Simulation summary

* TiHfSr<sub>2</sub>O<sub>6</sub> in P4/mcc, No. 124: HSEsol (remark: doubtful: it includes the strain energy of another functional's geometry) energy relative to the I4/m ordering 11.07 meV per atom